First-principles data

[PBEsol (partly with r²SCAN force constants) + T-matrix and Boltzmann transport] 3C-SiC (space group No. 216), B_Si, -1 charge state, 1 × 10²⁰ defects per cm³, excluding phonon scattering by free carriers (remark: the same calculation in r2SCAN missed its lab check on dopants that give free carriers; the defect's scattering is probably a little low): lattice thermal conductivity at 300 K with defect scattering from force-constant changes only = 432 W/mK